Crystal  Symmetry  Method  Remark  Formation energy referenced to the C2/m phases of Zr2PtGe2 and Ta2PtGe2 [meV/atom]
Ge2 Pt1 Ta1 Zr1  Cm, no. 8  vdW-DF3-opt2  doubtful: the cell and its end members may not have kept one structure  21.89